{"compound": "BiScO3", "space_group": "Pnma", "method": "DFT (r2SCAN)", "bulk modulus [GPa]": 160}
{"compound": "(1 0 5) Mn3Co4Ge surface", "space_group": "I4/mmm", "method": "DFT (r2SCAN)", "specific surface energy [J m⁻²]": 2.33}
{"compound": "Al9Sb5Te6", "space_group": "Pmm2", "system": "temperature: 300", "method": "Boltzmann equation in r²SCAN+rVV10", "r2SCAN BTE lattice thermal conductivity at 300 K, averaged over x, y and z [W/mK]": 4.93, "vdW-corrected r2SCAN phonon thermal conductivity κ_ph in the direction of poorest heat conduction at 300 K [W/mK]": 2.17, "κ_L,max/κ_L,min (r2SCAN+vdW, 300 K)": 4.2, "mean fractional phonon linewidth ⟨Γ/ω⟩ at T = 300 K from vdW-corrected r²SCAN [%]": 0.6, "relative coherence contribution to the lattice thermal conductivity at 300 K (BTE, r2SCAN) [%]": 1.74}
{"compound": "HfTiNi2Ge2", "space_group": "P-4m2", "method": "DFT (r2SCAN)", "formation energy from the elements [eV/atom]": -0.76}
{"compound": "Mg4CdZnN4", "space_group": "P4/mmm", "method": "DFT (r2SCAN)", "average volume per atom [Å3/atom]": 16.6}
{"compound": "Zr10Co9CuSn2Bi8", "space_group": "P-4", "system": "temperature: 300", "method": "DFT (r2SCAN)", "lattice thermal conductivity κ_L in the c direction at 300 K from the phonon BTE with the r2SCAN functional [W/mK]": 11.35}
{"compound": "Fe4Al3Ge", "space_group": "P4/mmm", "method": "DFT (r2SCAN)", "largest local moment [Bohr magnetons]": 2.17, "spontaneous magnetization [T]": 0.00, "unsigned degree of spin polarisation at E_F [%]": 0.00, "E(lowest non-FM order) − E(FM) [meV per magnetic atom]": -26}
{"compound": "Zr3TiN4", "space_group": "C2/m", "method": "r²SCAN with the coupling to phonons", "Sommerfeld coefficient γ (r2SCAN, SOC-corrected where applicable) [mJ/(mol K²)]": 12.62}
{"compound": "Li2MgSnTe4", "space_group": "I-4", "method": "r²SCAN+rVV10", "bulk modulus [GPa]": 27}
{"compound": "Al2SiO5", "space_group": "C2/c", "system": "temperature: 300", "method": "hybrid DFT (HSE06)", "lattice thermal conductivity along the most conductive direction at 300 K from the Boltzmann transport equation with HSE06 [W/mK]": 22.06, "κ_L,avg (300 K, isotopically pure, BTE, HSE06) [W/mK]": 19.93, "four-phonon scattering fraction for heat-carrying phonons at 300 K (BTE, HSE06) [%]": 3.2, "MFP below which phonons contribute 50% of κ_lat at 300 K (HSE06, BTE) [nm]": 42.5, "κ_L along a at 300 K (HSE06, BTE) [W/mK]": 20.39, "HSE06 phonon thermal conductivity in the b direction at 300 K from Boltzmann transport theory [W/mK]": 20.19, "lab value": "Al2SiO5 (sillimanite, Pnma): thermal conductivity = 9.09 W/(m K) (polycrystal, 298 K)"}
{"compound": "PbCuGe2O6", "space_group": "P21/c", "system": "temperature: 300", "method": "Boltzmann equation in r²SCAN+U", "mean relative phonon linewidth at 300 K (r2SCAN+U) [%]": 3.3, "proportion of κ_lat due to intermode phonon tunnelling at 300 K (Boltzmann transport, r²SCAN+U) [%]": 27.40}
{"compound": "InAlO3", "space_group": "Pna21", "method": "DFT (r2SCAN)", "a-axis lattice thermal conductivity at 300 K (r2SCAN, phonon BTE) [W/mK]": 3.48, "r2SCAN lattice thermal conductivity κ_L in the b direction at 300 K from the phonon Boltzmann equation [W/mK]": 2.50, "lattice thermal conductivity κ_L in the c direction at 300 K from the phonon BTE with the r2SCAN functional [W/mK]": 2.68, "κ-weighted median phonon MFP (r2SCAN, BTE, 300 K) [nm]": 27.1, "direction-averaged phonon thermal conductivity of the isotopically pure crystal at 300 K from the Boltzmann transport equation with r2SCAN [W/mK]": 2.90, "four-phonon scattering rate of heat-carrying phonons normalized to their total rate at 300 K (Boltzmann equation, r2SCAN functional) [%]": 9.9}
{"compound": "Ca3Ag4I10", "space_group": "C2/m", "method": "DFT (r2SCAN)", "formation energy from the elements [eV/atom]": -1.11}
{"compound": "Te2Se", "space_group": "P2/c", "system": "(010) surface", "method": "DFT (r2SCAN)", "specific surface energy [J m⁻²]": 0.07}
{"compound": "La2GeTe", "space_group": "R-3m", "method": "r²SCAN+rVV10", "mass density [g/cc]": 6.10, "energy above the convex hull of competing phases [meV atom⁻¹]": -10, "cohesive energy E_c [eV/atom]": 5.25, "total DOS at the Fermi energy [per eV per atom]": 0.09}
{"compound": "SrTa2O6", "space_group": "Amm2", "method": "DFT (r2SCAN)", "mass density [g/cc]": 7.35, "energy above the convex hull of competing phases [meV atom⁻¹]": 41, "cohesive energy E_c [eV/atom]": 7.12}
{"compound": "Sn2WSe2", "space_group": "P63/mmc", "method": "r²SCAN, for the best-conducting or the mean polarisation", "remark": "above a zero of ε1 at 0.73 eV that is too damped to count", "ħω_p of the lowest plasmon (most conductive polarisation or polarisation average) [eV]": 18.27}
{"compound": "Ta2Pb2CS2", "space_group": "R-3m", "method": "vdW-DF3-opt2", "average volume per atom [Å3/atom]": 20.1}
{"compound": "CdAl3As3Se", "space_group": "R3m", "system": "carriers: electrons", "method": "a model fitted to full electron-phonon transport (PBEsol, on bands fitted to HSE06's, with spin-orbit coupling)", "highest direction-averaged electron power factor (PF), modelled by a fit to full matrix elements [μW/(cm K²)]": 10}
{"compound": "Y2O2Te", "space_group": "P-3m1", "system": "temperature: 300", "method": "DFT (r2SCAN)", "lattice thermal conductivity κ_L in the c direction at 300 K from the phonon BTE with the r2SCAN functional [W/mK]": 9.90}
{"compound": "(11-20) Ba3P surface", "space_group": "P63/mcm", "method": "r²SCAN+rVV10", "specific surface energy [J m⁻²]": 0.29}
{"compound": "Cs2CdGeTe4", "space_group": "C2/c", "method": "r²SCAN+rVV10", "magnetization M [Bohr magnetons per atom]": 0.00}
{"compound": "LiTaFeGe", "space_group": "F-43m", "method": "r²SCAN+rVV10", "magnetization M [Bohr magnetons per atom]": 0.00}
{"compound": "TiV3Mn6Fe8Si6", "space_group": "Pmmm", "method": "DFT (r2SCAN)", "largest local moment [Bohr magnetons]": 2.73, "spontaneous magnetization [T]": 0.00, "unsigned degree of spin polarisation at E_F [%]": 0.00, "E(lowest non-FM order) − E(FM) [meV per magnetic atom]": -4}